Calculated properties

Crystal  Case  Method  Remark  Result
amorphous ternary oxide containing indium and zinc in a mole ratio of 1 to 5  Zn atom (bonded to 4 O; to 5 O without the defect; 3.77 Å from the defect) at interstitial H (charge -1; as a hydroxyl; nearest metals Zn at 2.2 Å, Zn at 2.3 Å, Zn at 2.4 Å, Zn at 2.4 Å and Zn at 2.5 Å)  HSE06 on r²SCAN geometries  such values missed their lab check; a learned potential made the glass; metals trap two of the electrons, and in HSE06 such forms are almost never as stable as charge +1; includes a lasting rearrangement of the glass  electric quadrupole interaction constant C_Q(⁶⁷Zn) -13.8 MHz
amorphous ternary oxide containing indium and zinc in a mole ratio of 1 to 2  Zn atom (bonded to 3 O and 1 H; to 3 O without the defect; 1.70 Å from the defect) at an O vacancy holding one H (charge +1; as H on metal; the missing O was bonded to 1 In and 3 Zn; nearest metals Zn at 1.9 Å, Zn at 2.0 Å, In at 2.3 Å, Zn at 2.6 Å and Zn at 3.4 Å)  DFT-r2SCAN  such values missed their lab check; a learned potential made the glass; the sign means little, as η is near 1  electric quadrupole interaction constant C_Q(⁶⁷Zn) 26.1 MHz; quadrupolar asymmetry parameter η_Q 0.95
amorphous ternary oxide containing gallium and zinc in a mole ratio of 1 to 2  Zn atom (bonded to 4 O; 3.26 Å from the defect) at interstitial H (charge -1; as H on metal; nearest metals Zn at 1.6 Å, Zn at 1.7 Å, Zn at 2.3 Å, Zn at 2.5 Å and Ga at 2.9 Å)  HSE06 on r²SCAN geometries  such values missed their lab check; a learned potential made the glass; usually not the lowest form at this charge  electric quadrupole interaction constant C_Q(⁶⁷Zn) 19.9 MHz
amorphous ternary oxide containing gallium and zinc in a mole ratio of 1 to 5  Zn atom (bonded to 4 O; 2.83 Å from the defect) at interstitial H (charge -1; as a hydroxyl; nearest metals Ga at 2.4 Å, Zn at 2.6 Å, Zn at 2.7 Å, Zn at 2.8 Å and Zn at 2.8 Å)  DFT-r2SCAN  such values missed their lab check; a learned potential made the glass; metals trap two of the electrons, and in HSE06 such forms are almost never as stable as charge +1; includes a lasting rearrangement of the glass  electric quadrupole interaction constant C_Q(⁶⁷Zn) 25.7 MHz; quadrupolar asymmetry parameter η_Q 0.40
amorphous In-Ga-Zn-O (In:Ga:Zn = 1:1:4)  Zn atom (bonded to 4 O at 1.93 to 1.98 Å), quenched structure 5, no defects  HSE06 on r²SCAN geometries  such values missed their lab check; a learned potential made the glass  electric quadrupole interaction constant C_Q(⁶⁷Zn) -17.9 MHz
amorphous In-Ga-Zn-O (In:Ga:Zn = 5:1:6)  Zn atom (bonded to 4 O at 1.90 to 2.00 Å), quenched structure 6, no defects  DFT-r2SCAN  such values missed their lab check; a learned potential made the glass  electric quadrupole interaction constant C_Q(⁶⁷Zn) -12.9 MHz; quadrupolar asymmetry parameter η_Q 0.78
amorphous ternary oxide containing gallium and zinc in a mole ratio of 1 to 1  Zn atom (bonded to 4 O; 3.89 Å from the defect) at interstitial H (charge -1; as H on metal; nearest metals Zn at 1.6 Å, Zn at 1.8 Å, Ga at 3.1 Å, Ga at 3.2 Å and Zn at 3.3 Å)  HSE06 on r²SCAN geometries  such values missed their lab check; a learned potential made the glass; usually not the lowest form at this charge; the sign means little, as η is near 1  electric quadrupole interaction constant C_Q(⁶⁷Zn) -29.9 MHz
amorphous In-Ga-Zn-O (In:Ga:Zn = 2:1:3)  Zn atom (bonded to 5 O; to 4 O without the defect; 2.56 Å from the defect) at interstitial H (charge -1; as a hydroxyl; nearest metals Ga at 2.3 Å, Zn at 2.6 Å, Ga at 2.6 Å, In at 2.8 Å and In at 2.8 Å)  DFT-r2SCAN  such values missed their lab check; a learned potential made the glass; metals trap two of the electrons, and in HSE06 such forms are almost never as stable as charge +1; includes a lasting rearrangement of the glass  electric quadrupole interaction constant C_Q(⁶⁷Zn) 15.8 MHz; quadrupolar asymmetry parameter η_Q 0.43
amorphous ternary oxide containing gallium and zinc in a mole ratio of 5 to 1  Zn atom (bonded to 4 O; 3.86 Å from the defect) at an O vacancy holding two H (charge 0; as two H on metals; the missing O was bonded to 3 Ga; nearest metals Ga at 1.9 Å, Ga at 2.1 Å, Ga at 2.6 Å, Ga at 3.0 Å and Ga at 3.4 Å)  HSE06 on r²SCAN geometries  such values missed their lab check; a learned potential made the glass; the sign means little, as η is near 1  electric quadrupole interaction constant C_Q(⁶⁷Zn) -21.4 MHz
amorphous In-Ga-Zn-O (In:Ga:Zn = 1:3:6)  Zn atom (neighbours O at 1.88, 1.93 and 1.99 Å; nearest metal Zn at 2.73 Å; 3.28 Å from the defect) at an O vacancy (charge +2; the missing O was bonded to 2 Ga and 1 Zn; nearest metals Ga at 1.8 Å, Zn at 1.9 Å, Ga at 2.7 Å, In at 3.1 Å and Zn at 3.1 Å)  DFT-r2SCAN  such values missed their lab check; a learned potential made the glass  electric quadrupole interaction constant C_Q(⁶⁷Zn) 39.6 MHz; quadrupolar asymmetry parameter η_Q 0.77
amorphous ternary oxide containing indium and zinc in a mole ratio of 1 to 3  Zn atom (bonded to 4 O at 1.90 to 2.03 Å) (the highest in coupling of 4 such), quenched structure 5, no defects  DFT-r2SCAN  such values missed their lab check; a learned potential made the glass  electric quadrupole interaction constant C_Q(⁶⁷Zn) 33.8 MHz; quadrupolar asymmetry parameter η_Q 0.47
amorphous In-Ga-Zn-O (In:Ga:Zn = 1:1:2)  Zn atom (bonded to 4 O; 3.67 Å from the defect) at an O vacancy (charge +2; the missing O was bonded to 1 Ga and 3 Zn; nearest metals Zn at 1.7 Å, Zn at 2.4 Å, Ga at 2.4 Å, Zn at 3.0 Å and Ga at 3.3 Å)  LAK on r²SCAN geometries  such values missed their lab check; a learned potential made the glass; includes a lasting rearrangement of the glass  electric quadrupole interaction constant C_Q(⁶⁷Zn) -19.5 MHz
amorphous ternary oxide containing indium and zinc in a mole ratio of 1 to 1  Zn atom (bonded to 4 O; 2.85 Å from the defect) at an O vacancy holding two H (charge +2; as one H on metal and a hydroxyl; the missing O was bonded to 3 In and 1 Zn; nearest metals Zn at 1.8 Å, In at 2.2 Å, In at 2.3 Å, In at 2.8 Å and In at 3.0 Å)  DFT-r2SCAN  such values missed their lab check; a learned potential made the glass  electric quadrupole interaction constant C_Q(⁶⁷Zn) 11.1 MHz; quadrupolar asymmetry parameter η_Q 0.86
amorphous InGaZnO4 of low density (5.24 g/cm³)  Zn atom (bonded to 3 O; to 4 O without the defect; 2.53 Å from the defect) at an O vacancy with one H 3.7 Å away (charge -1; as H on metal; the missing O was bonded to 1 In and 2 Zn; the metals nearest to the vacant site are In at 1.7 Å, Zn at 1.8 Å, Zn at 1.9 Å, Zn at 2.5 Å and Zn at 3.2 Å)  LAK on r²SCAN geometries  such values missed their lab check; a learned potential made the glass; metals trap two of the electrons, and in HSE06 such forms are almost never as stable as charge +1  electric quadrupole interaction constant C_Q(⁶⁷Zn) 50.8 MHz
amorphous Ga-Zn oxide (Ga:Zn = 2:1)  Zn atom (bonded to 4 O; 2.96 Å from the defect) at interstitial H (charge -1; as H on metal; nearest metals Ga at 1.6 Å, Ga at 2.7 Å, Zn at 2.8 Å, Zn at 3.0 Å and Ga at 3.0 Å)  HSE06 on r²SCAN geometries  such values missed their lab check; a learned potential made the glass; usually not the lowest form at this charge; includes a lasting rearrangement of the glass  electric quadrupole interaction constant C_Q(⁶⁷Zn) 27.5 MHz